DFT results

Formula  Symmetry  Method  Volume [Å³/atom]
Y₃MgC₄  Immm  r2SCAN  15